First-principles data

According to MACE-MPA-0 (machine-learned potential), Li substituting for Nb in NbAu2 in P6/mmm (1 in 9) has a substitutional energy of 0.04 eV. At the GAM level, the Cu_In defect (11-fold site) in In3Ni2 in P-3m1 (1 in 18) (remark: doubtful: it includes the strain energy of another functional's geometry) shows a substitutional energy of 0.78 eV. According to HISS, Cd substituting for Zn in In2MnZnF6 in Fm-3m (1 in 4) has a net μ_spin per cell of 20 μ_B and a maximum atom-resolved spin moment of 4.482 μ_B. According to HISS, KNaPdSe2 in Cmc21 has a theoretical direct gap E_g,dir of 2.757 eV and a direction-averaged hole mass m_h (harmonic mean) of 0.982 m₀. According to PBEsol, the Se_S defect (next to 1 Hf, 1 Sn and 1 Zr) in ordered Hf0.5Zr0.5SnS4 in C2/m (1 in 16) has a theoretical maximum gap around the Fermi energy of 0.269 eV and a theoretical ε(lowest unoccupied) − ε(highest occupied) of 0.269 eV. At the HSE06 level, the Au_La^{0} defect in Au4LaBa3 in P4/mmm (32-atom cell, from the pure elements) (remark: doubtful: it includes the strain energy of another functional's geometry) shows a defect formation energy of 1.62 eV. At the r2SCAN level, AlV7 in R-3m shows a unit-cell parameter a of 8.517 Å and a unit cell dimension c of 10.32 Å. According to HSE06, the V_Cr^{0} defect in quadruple perovskite Cu3Cr4YO12 (40-atom cell) (remark: doubtful) has a net μ_spin per cell of 6 μ_B and a maximum atom-resolved spin moment of 2.722 μ_B. According to PET-OMat-S (machine-learned potential), the Bi_Sb defect in PtZr6Sb2 in P31m (1 in 12) has a substitutional energy of 0.98 eV. According to PBEsol, Cl substituting for S (site 4 of 4) in Cd3S2Te in Cm (1 in 12) has a theoretical maximum gap around the Fermi energy of 0.514 eV and a theoretical ε(lowest unoccupied) − ε(highest occupied) of 0.000 eV. At the r2SCAN+SOC level, the (010) MoNbTaP3 surface in Cm (8.2 Å film) (remark: doubtful: it includes the strain energy of another functional's geometry) shows an E_surf of 2.55 J/m^2. At the N12 level, the P_C defect in KC in I41/acd (1 in 16) (remark: doubtful: it includes the strain energy of another functional's geometry) shows a substitutional energy of 0.81 eV. At the HSE06 level, a (100) film of AlMn2Si (about 8 Å thick (on the ordered crystal's own axes), with Zn for the outermost Al) (remark: doubtful) shows a work function φ of 4.51 eV. At the r2SCAN level, ZnMg2O3 in P2/m shows a theoretical band-gap energy of 3.40 eV. According to optB86b-vdW, the (010) HfFe2Si2 surface in Pbcm (13.9 Å film) has a N(E) within ~0.2 eV of E_F of 0.616 states/eV per atom, a spin polarization around the Fermi energy of -4.19 % and a maximum atom-resolved spin moment of 1.277 μ_B. According to r2SCAN+SOC, the (010) AgIrMoW surface in Pmm2 (20.2 Å film) has a work function φ of 4.94 eV. According to HSE06, the Ag_Rh defect in PtRh2Zr5 in Fmmm (1 in 8) has a N(E) within ~0.4 eV of E_F of 0.790 states/eV per atom. At the rigid-ion Morse (force field) level, Mg2Si3O8 in C2/m (remark: without LO-TO splitting) shows a highest Γ-point phonon frequency of 957 cm-1. According to r2SCAN, the Ga_Zn^{0} defect (site 3 of 3) in GaZn3ScO6 in R3m (33-atom cell) has an avg. 1NN radial relaxation around the defect (+ outward, − inward) of -0.096 Å and a maximum change in position of a host atom of 0.109 Å. At the r2SCAN level, TiZrMgO5 in Cm shows a unit-cell parameter a of 10.09 Å, a cell length b of 3.836 Å and a unit cell dimension c of 10.26 Å. According to r2SCAN+SOC, Sb substituting for Bi (6-fold site) in Li4Ba3Bi4 in C2/m (1 in 12) (remark: doubtful: it includes the strain energy of another functional's geometry) has a substitutional energy of -0.38 eV. At the rVV10 level, the Zn_Mo defect in 2H-molybdenum disulfide (1 in 18) (remark: doubtful: the moment doesn't fit the electron count, so bands are partly filled on this k-mesh) shows a net μ_spin per cell of 1.655 μ_B and a maximum atom-resolved spin moment of 0.171 μ_B. At the r2SCAN level, the V_Mg^{0} defect in Ag3MgBa3 in P-1 (28-atom cell) shows an avg. 1NN radial relaxation around the defect (+ outward, − inward) of 0.161 Å and a maximum change in position of a host atom of 0.333 Å. According to HSE06, the H_i^{0} defect in GaAg8 in I4/mmm (27-atom cell) has a N(E) within ~0.4 eV of E_F of 0.218 states/eV per atom. According to HSE06, Sc8Si in I4/mmm has a N(E) within ~0.4 eV of E_F of 1.195 states/eV per atom. At the HSE06 level, Nb12TiTa2 in I4/m shows an E_form of 0.01 eV/atom. According to HSE06, the N_C defect in V2TiC2 in Immm (12.5% N) has a N(E) within ~0.4 eV of E_F of 0.285 states/eV per atom. At the r2SCAN level, the P_Te defect (3-fold site) in Sb4Te3 in R-3m (1 in 12) shows a unit-cell parameter a of 4.267 Å, an average distance from the dopant site to its 3 nearest neighbors of 2.647 Å and a relative change in volume per atom of -2.427 %. At the r2SCAN+rVV10 level, Ag4CoSc5 in P4/mmm shows a N(E) within ~0.2 eV of E_F of 0.696 states/eV per atom, a spin polarization around the Fermi energy of 5.29 % and a maximum atom-resolved spin moment of 1.433 μ_B. At the HSE06 level, a neutral Ir vacancy in LaHf2Ir2 in I4/mmm (25-atom cell, from the pure elements) (remark: doubtful: it includes the strain energy of another functional's geometry) shows a defect formation energy of 4.29 eV. According to HISS, the (010) GaAuS2 surface in Cc (4.2 Å film) (remark: doubtful: it includes the strain energy of another functional's geometry) has an E_surf of -0.01 J/m^2. According to WC, the Zn_Co defect (site 9 of 11) in Pd3Co11 in P3m1 (9.09% Zn) has a N(E) within ~0.4 eV of E_F of 0.893 states/eV per atom, a spin polarization around the Fermi energy of -54.19 %, a net μ_spin per cell of 17.13 μ_B and a maximum atom-resolved spin moment of 1.737 μ_B.